Calculated properties

Q: What does r2SCAN give for Sc$_4$Sb$_3$AsO$_{12}$ (space group R3m)?
A: The energy relative to the composition-weighted average of ScAsO$_3$ and ScSbO$_3$ in their R3m forms is 2.230 meV/atom.